r2SCAN+SOC predicts that diindium sulfide (In$_{2}$S) (#63) has a density of states within about 0.2 eV of the Fermi energy of 0.194 states/eV per atom.
r2SCAN+rVV10 predicts that Mg2ZnCu2O5 (Imm2) (on the lattice of Mg2ZnCd2O5) has a density of states within about 0.2 eV of the Fermi energy of 0.368 states/eV per atom, a spin polarization around the Fermi energy of -99.83 % and a largest local magnetic moment (spin contribution) of 0.633 μB.